{"compound": "Ti4Pt4SnPb3", "space_group": "P-43m", "method": "GGA-PBEsol", "hole effective mass (harmonic mean over directions) [m0]": 0.652, "polycrystalline shear modulus in the Voigt-Reuss-Hill approximation [GPa]": 49.61, "Young's modulus E in the Hill approximation [GPa]": 133.2, "highest Γ-point phonon frequency of the simulation cell [cm⁻¹]": 243.4, "mixing enthalpy with respect to F-43m TiPtSn and F-43m TiPtPb [meV atom⁻¹]": -0.666, "Poisson's ratio ν_H in the Hill approximation": 0.342}